Calculated properties

[r2SCAN+rVV10] rhombohedral Bi17As2 [R3]: mass per unit volume = 9.45 g/cc, decomposition energy (negative if stable) = 22 meV atom⁻¹, atomisation energy per atom = 2.59 eV atom⁻¹, electronic density of states at the Fermi level N(E_F) = 0.07 per eV per atom
[HSE06] orthorhombic Na2SrTa2Nb2O8 [Amm2]: magnetization M = 0.00 μB/atom
[r2SCAN] tetragonal NbTcN [P4/mmm]: mass per unit volume = 9.38 g/cc, atomisation energy per atom = 6.55 eV atom⁻¹, electronic density of states at the Fermi level N(E_F) = 0.614 per eV per atom
[HSE06] tetragonal K4HgNiO4 [I41/amd]: maximum phonon frequency ω_max at Γ (HSE06, no NAC) = 876 cm^-1
[r2SCAN] K2Na2HgSb2 [P42/mbc]: average volume per atom = 37.6 Å³/atom
[r2SCAN+rVV10] orthorhombic KBe4AlAsP3 [Imm2]: calculated band gap = 0.68 eV
[Boltzmann equation in r2SCAN+U] triclinic Cu3Ta7O19 [P-1], temperature: 300: average lattice thermal conductivity at 300 K (r2SCAN+U) = 2.51 W/mK, minimum over directions of the lattice thermal conductivity κ_l at 300 K from Boltzmann transport using r2SCAN with a Hubbard U correction = 2.17 W/mK, lattice thermal conductivity anisotropy κ_max/κ_min at 300 K (r2SCAN+U, BTE) = 1.30, mean fractional phonon linewidth ⟨Γ/ω⟩ at T = 300 K from r²SCAN+U = 4.0 %, wave-like tunneling fraction of the lattice thermal conductivity at 300 K from the Boltzmann transport equation with r2SCAN+U = 32.00 %
[PBEsol] DyPdAgZn [F-43m]: mass per unit volume = 10.20 g/cc, electronic density of states at the Fermi level N(E_F) = 0.57 per eV per atom
[r2SCAN+rVV10] tetragonal Nb6PbTe [P4/nmm]: mass per unit volume = 9.24 g/cc, decomposition energy (negative if stable) = 48 meV atom⁻¹, atomisation energy per atom = 5.83 eV atom⁻¹, electronic density of states at the Fermi level N(E_F) = 0.78 per eV per atom
[HSE06] monoclinic InSiSe3 [C2/m]: calculated lowest direct bandgap = 2.11 eV
[r2SCAN] triclinic ZnZr2WO8 [P-1]: formation enthalpy = -2.84 eV atom⁻¹
[r2SCAN+rVV10] rhombohedral SnBi2Sb2 [R-3m]: formation enthalpy = 0.04 eV atom⁻¹